Computed values

HSE06 run on amorphous Ga-Zn-O with Ga:Zn = 1:1, interstitial H (charge 0; as H on metal; nearest metals Zn at 1.8 Å, Zn at 1.9 Å, Ga at 2.5 Å, Ga at 3.2 Å and Zn at 3.5 Å) (remark: not checked against measurements; a learned potential made the glass; the structure isn't a minimum in HSE06) finished: ½[ε(q+1/q) − ε(q/q−1)], positive if this form is never stable, counting only the hydride at -1 = 2.31 eV
RPBE//r2SCAN+rVV10 run on fluorinated rutile GeO₂(110) (5.6 terminal F/nm², 5.6 bridging F/nm²) after replacement of 0.9 O/nm² with 2 F each, reaction O(surface) + 2 HF(g) → 2 F(surface) + H2O(g), simulation cell with a 1.07 nm² cross-section parallel to the surface (remark: not checked against measurements; a rebuilt layer, which a real surface needn't reach; sensitive to the slab's thickness) finished: avg. reaction energy, zero to current coverage = -0.03 eV
DD-PBE0 on HSE06 geometries run on α-Al2O3 (R-3c), Ca on Al's site, charge +2, spin 3/2, about C3 symmetry, nucleus: O with 4 Al at 1.88 to 2.13 Å and 1 O at 2.14 Å, with the most spin, mean of 3 alike (remark: the ground state is unsure) finished: ¹⁷O isotropic hyperfine coupling constant = -21.2 MHz, ¹⁷O anisotropic hfi parameter (A∥ − a)/2 = -26.7 MHz, e²qQ/h for ¹⁷O = -8.61 MHz, Voronoi atomic spin population ρ = 0.485 electrons
r2SCAN+rVV10 run on bare Mo(110), band of the wag of NH2 bonded to two Mo (mixed with the twist of NH2 bonded to two Mo; the higher in wavenumber of 2 such; one mode per cell) at the reacting site after the step N2H4 → NH2* + NH2* (N2H4 dissociates at its N-N bond), 1.1 nm² cell (remark: such values missed their lab check in r2SCAN+rVV10; the product may have lower forms) finished: wave number (harmonic) = 761 cm^-1, harmonic frequency with H replaced by D = 565 cm^-1
r2SCAN molecular dynamics run on fluorinated monoclinic HfO2(001), with 7.6 bridging F per nm², then modified (O replaced by 2 F: 0.9 per nm²), recoil ejection of HfF from the surface, kick along the outward normal to the group HfF as a whole with ligands that it shared with its neighbours, which has 5 Hf-O, 1 Hf-F and 1 F-Hf bonds to the surface and whose Hf lies 2.23 Å below the highest atom, 1.06 nm² cell at 0 K, one trajectory after a recoil of 27.05 eV finished: ejection angle from the surface normal as the HfF₂O clears the surface = 30 °, lateral kinetic energy of HfF₂O as it clears the surface = 1.51 eV, rovibrational kinetic energy of HfF₂O as it clears the surface = 1.24 eV, kinetic energy in the slab upon escape of the HfF₂O species = 4.52 eV, largest displacement of any substrate atom when the HfF₂O fragment breaks free of the surface = 5.05 Å
HSE06+D3(BJ)//r2SCAN+rVV10 run on single Sb adatom on the bare wurtzite ZnO(101̄0) surface, unreacted with the surface (remark: the same calculation in r2SCAN+rVV10 missed its lab check) finished: single-atom adsorption strength relative to the gas-phase atom (higher = more strongly bound) = 1.87 eV
r2SCAN on HSE06 geometries run on baddeleyite (ZrO₂), substitutional Ru impurity at the Zr site (Ru_Zr), charge -1, spin 1/2, about C1 symmetry, nucleus: O with 3 Zr at 2.14 to 2.26 Å and 1 Ru at 2.16 Å, 2.16 Å from the atom with the most spin (remark: in a test radical the isotropic part was over 25% off the all-electron value) finished: ¹⁷O isotropic hyperfine coupling constant = -11.9 MHz, ¹⁷O anisotropic hfi parameter (A∥ − a)/2 = -4.56 MHz
r2SCAN ΔSCF on HSE06 geometries run on non-crystalline HfO₂ layer over a non-crystalline InGaZn₄O₇ underlayer, Zn atom (bonded to 1 H at 1.84 Å and 4 O at 2.01 to 2.18 Å; bonded to the added H; 0.2 Å into the amorphous InGaZn4O7 from the interface) at an O vacancy with added 2 H (charge +2; 1.4 Å into the amorphous InGaZn4O7 from the interface) in a stack (remark: atoms' shifts narrowly missed their lab check; one small model of the interface; includes a wider rearrangement of the stack; atoms move off their sites) finished: EB − ⟨EB⟩ for Zn 2p (average taken inside the amorphous InGaZn₄O₇ without the defect) = 0.05 eV
rev-vdW-DF2 run on CHCHCHCHCH adsorbed on Co/Si-terminated CoSi2(110) (remark: this method missed its lab check) finished: formation energy with CH₄(g) and H₂(g) as reference states = 4.92 eV
HSE06-D3(BJ)//r2SCAN+rVV10 run on Si(111), with one H on each top Si atom, etch step Br2(g) → Br (on a further H) + Br (on a further Si), with the surface's Si-Si and Si-H parted, which frees HBr, with the surface's Si-H formed (the first reaction of Br2 near the Si-Si back bond of (*Si)2SiBr2; once the site has reacted with 1 HBr), 1.15 nm² cell (remark: r2SCAN+rVV10 missed its lab check on barriers; another bond may react more easily) finished: reaction barrier with respect to the adsorbed reactant = 0.95 eV, relative energy of the transition state, with the separated reactants as zero = 0.49 eV, Ea,rev = 0.67 eV, overall barrier (largest rise from any state to a later one) = 0.95 eV
HSE06 run on wurtzite InN, substitutional Pt impurity at the In site (Pt_In) (remark: a further charge may be stable; this method missed its lab check) finished: lowest thermodynamically stable charge state = 0.00 e
HSE06 on r2SCAN+rVV10 geometries run on polar orthorhombic (Pca21) HfO2 with Si on 3.12% of the cation sites and Ce on 3.12% of the cation sites, stress-free, one quasi-random Hf30SiCeO64 cell, uniform polarization reversal through the tetragonal structure (remark: not checked against measurements; the tetragonal structure is distorted) finished: energy barrier for polarization reversal = 32.1 meV per formula unit